Computed values

Task: estimate the LAK on r2SCAN geometries result for a Ga atom (bonded to 4 O; to 5 O without the defect; 3.88 Å from the defect) at interstitial H (charge -1; as H on metal; nearest metals Zn at 1.7 Å, Zn at 1.8 Å, In at 2.2 Å, Zn at 2.5 Å and In at 3.2 Å) in amorphous InGaZnO4 (remark: such values missed their lab check; a learned potential made the glass; usually not the lowest form at this charge).
Answer: ⁷¹Ga C_Q -23.1 MHz